Simulation summary

Crystal  Space group  Functional  Volume per atom [Å³ per atom]
Zr2CuO5  P21/c  r²SCAN+U+rVV10  11.4